Formula	Case	Functional	Remark	Average segregation energy per antisite atom relative to a substitutional site in bulk CuAl₂ (negative if bound) [eV]
Al substituting for Cu at the asymmetric 37° grain boundary (-4 -3 5)/(-1 0 1) in θ-CuAl2	lowest arrangement found, 1.73 antisite atoms per nm²	RPBE	not checked against measurements	-0.50